Q: What does r2SCAN+rVV10 give for a fully strained (unrelaxed in-plane) epitaxial Al layer on Au(100) (1 monolayer)?
A: The work function is 4.89 eV, the shortest bond from the contact layer to a substrate Au atom is 2.73 Å, the first-layer Bader charge per atom is 0.92 e and the magnitude of the Hirshfeld spin population N↑ − N↓ per atom in the top layer is 0.00 μB.

Task: estimate the transition-state theory on HSE06-D3(BJ)//r2SCAN+rVV10 result for the reaction H* + H* → H2(g) (recombinative desorption) at neighbouring atoms of two dimers in one row (Si-H and Si-H) on otherwise clean Si(001)-2×1, with one As atom as the first atom's partner in its dimer (2.36 nm² cell) (remark: r2SCAN+rVV10 missed its lab check on barriers; a bare dimer is flat rather than buckled in some state).
Answer: log10(k/s⁻¹) at 400 °C -2.2, log10(k/s⁻¹) at 600 °C 1.6, log10(k/s⁻¹) at 800 °C 4.0 and log10(k/s⁻¹) at 1000 °C 5.6

Task: estimate the r2SCAN with HSE06 band edges result for Pd on Ge's site in diamond-cubic Ge [Fd-3m] (in the growth that favours it most, with chemical potentials relative to the elements of -0.84 eV for Pd and 0 eV for Ge) (remark: an unsure finite-size correction; not checked against measurements).
Answer: formation energy E_f of the defect with charge 0 for a Fermi level at the top of the valence band 1.67 eV, formation energy E_f of the defect with charge -1 for a Fermi level at the top of the valence band 2.13 eV, formation energy E_f of the defect with charge -2 for a Fermi level at the top of the valence band 2.89 eV and midgap formation energy 1.67 eV

Task: estimate the r²SCAN result for the antiphase boundary on (110) in silicon carbide (SiC) [F-43m, No. 216] (after sliding sideways from the ideal structure, under 2% tensile biaxial strain in the plane, repeated every 29 Å) (remark: not checked against measurements; a shift away from the gap comes only from the repetition; not converged with the faults' spacing).
Answer: computed bandgap narrowing 0.753 eV, valence band maximum relative to that of the perfect crystal 0.774 eV and ΔEc relative to the perfect crystal (positive = higher in energy) 0.021 eV

Q: What does r2SCAN + transition-state theory with r2SCAN vibrations give for the ruthenium silicide Ru2Si [Pnma, No. 62] (0.2 at.% excess Ru) (remark: this method missed its lab check on diffusion in compounds; a lower path may exist)?
A: The Ea of the net-transport (non-tracer) diffusivity of Si along b at 300 °C is 3.58 eV, the lg D of Si parallel to b at 100 °C, mass-transport diffusivity rather than tracer diffusivity, D in cm² s⁻¹ is -49.9, the lg D of Si parallel to b at 300 °C, mass-transport diffusivity rather than tracer diffusivity, D in cm² s⁻¹ is -33.0, the lg D of Si parallel to b at 400 °C, mass-transport diffusivity rather than tracer diffusivity, D in cm² s⁻¹ is -28.4, the pre-exponential factor of the net-transport (non-tracer) diffusion coefficient of Si along the b axis is 0.03 cm²/s and the activation volume for net-transport (non-tracer) diffusion of Si along the b axis is 0.57 atomic volumes.

Q: What does PBE0-D3(BJ)//ωB97X-D3(BJ) give for the protolysis reaction TiCl4(g) + CH3CH(CH3)OH(g) → Ti(CH3CH(CH3)O)Cl3(g) + HCl(g) (remark: the same calculation in ωB97M-V missed its lab check on activation energies)?
A: The ΔH‡(298 K) relative to separated reactants on the singlet surface is 4.5 kJ mol⁻¹.

Q: What does r²SCAN give for tetragonal P42/nmc Hf0.5Zr0.5O2 with Mg substituting 3.12% of the cation sites and charge-compensating vacancies on 1.56% of the O sites (clamped to the polar phase's (111) plane at +1% biaxial strain, in its own lowest orientation, one quasi-random Zr16Hf15MgO63 cell) (remark: the same calculation in r2SCAN+rVV10 missed its lab check; the tetragonal cell is distorted, and is tetragonal only on average)?
A: The energy relative to the polar orthorhombic Pca2_1 film is 31.6 meV per formula unit.

Q: What does PBE0-D3(BJ) give for the gas-phase reaction S(OiPr)2 → SH(OiPr) + Me2CO (remark: not checked against measurements)?
A: The ΔH_298K for the reaction is 8.2 kJ mol⁻¹ and the ΔrS(298 K, 1 bar) is 198 J/(mol K).

Task: estimate the ωB97X-D3(BJ) result for gaseous Rh(CO)(PF3) (name: carbonyl(trifluorophosphine)rhodium).
Answer: Rh–C interatomic distance 1.878 Å, Rh–P interatomic distance 2.141 Å and carbon–rhodium–phosphorus angle 98 °

Task: estimate the r²SCAN result for Sc-doped wurtzite GaN (33.3% of cations replaced), dopants in full columns along [0001] (stress-free, Ga32Sc16N48 cell, single domain) (remark: the same calculation in r2SCAN+rVV10 missed its lab check).
Answer: d33 9.5 pm/V, d31 -3.8 pm/V, d15 -3.3 pm/V and substrate-clamped piezoelectric response d33,f along c 5.95 pm/V

Q: What does PBE0-D3(BJ)//ωB97X-D3(BJ) give for the gas-phase dissociative electron attachment e⁻ + BMe2(NHMe) → BMe(NHMe) + CH3⁻ (remark: not checked against measurements)?
A: The 0 K thermochemical threshold energy is 4.32 eV.

Task: estimate the r2SCAN-D4//ωB97X-D3(BJ) result for gaseous AlHBr (name: bromohydridoaluminium) (remark: not checked against measurements).
Answer: vertical IE 8.29 eV, vertical electron affinity 1.05 eV, adiabatic electron affinity (AEA) 1.50 eV and vertical photodetachment energy of the anion 1.87 eV

Task: estimate the r2SCAN+rVV10 result for atomic H adsorbed on bare Mo(110) (coverage 0.89 per nm²) (remark: this method missed its lab check).
Answer: ΔE_ads (negative means binding) -3.15 eV and adsorption energy using one-half the total energy of free H2 as the zero -0.81 eV

Task: estimate the DD-PBE0 on HSE06 geometries result for Al on Si's site next to C on Si's site in α-quartz SiO2 [P3221] (charge +1, spin 1, about C1 symmetry).
Answer: total aluminum spin population -0.01 electrons, total carbon spin population 0.00 electrons, total oxygen spin population 2.03 electrons and total silicon spin population -0.01 electrons

Q: What does r2SCAN+rVV10 give for a C atom (in CH3; bonded to 3 H, and to Al of the surface; one of 2 alike) of reacted GaMe3 (split into CH3Ga (on O) and 2 × CH3 (on Al)) on bare α-Al2O3(0001) (coverage 0.73 per nm²) (remark: other products may be lower)?
A: The shortest C–H bond is 1.09 Å, the d_max(C–H) is 1.10 Å, the C(adsorbate)-Al(surface) bond distance is 1.96 Å and the height above the topmost non-hydrogen atom of the adsorbate-free surface is 2.5 Å.

Task: estimate the harmonic transition-state theory on rev-vdW-DF2 result for the reaction cyclo[C(C(CH2)(CH3))CHCHC(CH3)(O)CHCH]* + O* → cyclo[C(C(CH)(CH3))CHCHC(CH3)(O)CHCH]* + OH* on Ru(10-11) (remark: this method missed its lab check on barriers).
Answer: common logarithm of the rate constant of the forward reaction in s⁻¹ per site, at 200 °C and unit coverages -1.9, common logarithm of the rate constant of the forward reaction in s⁻¹ per site, at 300 °C and unit coverages 0.8, common logarithm of the rate constant of the forward reaction in s⁻¹ per site, at 400 °C and unit coverages 2.7 and common logarithm of the rate constant of the back reaction in s⁻¹ per site, at 300 °C and unit coverages 4.2